{"formula": "the reaction Rh(EtCp)(cod)* + O* → Rh(cyclo[C(CHCH3)CHCHCHCH])(cod)* + OH* on Rh(111)", "case": "cod: 1,5-cyclooctadiene", "xc": "harmonic transition-state theory on rev-vdW-DF2", "remark": "this method missed its lab check on barriers; the barrier may be too low, as DFT didn't follow the whole path", "log10 of the forward rate coefficient in s⁻¹ per surface site at 200 °C, for unit coverages of the reactants": 3.7, "log10 of the forward rate coefficient in s⁻¹ per surface site at 300 °C, for unit coverages of the reactants": 5.3, "log10 of the forward rate coefficient in s⁻¹ per surface site at 400 °C, for unit coverages of the reactants": 6.4, "log10 of the backward rate constant in site⁻¹ s⁻¹ at 300 °C and unit coverages": -8.1}